Computed values

Within LDA, Cs2GeCl5Br (I4mm) (remark: doubtful: it includes the strain energy of another functional's geometry) is found to have an E_f of -1.59 eV per atom.
Within HSE06, Ge3MoNb4(101) (I4/mcm) (4.5 Å film) is found to have a calculated bandgap energy of 0.00 eV.